1. AuNiPt<sub>4</sub> (110) (space group P4/mmm), 7.8 Å film: r2SCAN+rVV10 work function 5.5 eV